Calculated properties

| Formula | Symmetry | Case | Functional | Remark | Result |
|---|---|---|---|---|---|
| Mg$_2$Ge$_5$ZnO$_8$ | P4mm | P = 2 GPa | TASK | - | median energy of optical transitions 6.766 eV |
| CsRbAgBi | Amm2 | - | DFT-r2SCAN | - | orientationally averaged effective hole mass (harmonic average) 2.917 m0; VRH shear modulus G 5.23 GPa; Hill Young's modulus E$_H$ 13.98 GPa; total-energy difference E − E_P21/m 10.27 meV atom⁻¹; Poisson's ratio from the Hill-averaged bulk and shear moduli 0.336 |
| ordered Rb$_{0.5}$K$_{0.5}$O$_3$ | C2/m | - | MACE-MPA-0 (machine-learned potential) | doubtful: it relaxed to a cell whose proportions differ from the given one's by over 8% | wavenumber of the lowest-lying optical phonon at the Brillouin zone centre (negative if imaginary) -46.23 cm^-1 |
| VTi$_3$Li$_2$O$_8$ | P4$_3$32 | - | DFT-r2SCAN | not the ground state | VRH shear modulus G 73.02 GPa; Hill Young's modulus E$_H$ 185.0 GPa; elastic constant C$_{11}$ 204.4 GPa; elastic constant C$_{12}$ 96.03 GPa; elastic constant C$_{44}$ 89.15 GPa; maximum site-projected spin moment 1.924 μ_B |